First-principles data

formula & space group & system & functional & electrons' conductivity mass on HSE06's bands [mₑ] \\
\hline
tetragonal Zn₂GeSiN₄ & No. 82 & carriers: electrons & a thermal average over PBEsol's bands (fitted to HSE06's) & 0.285 \\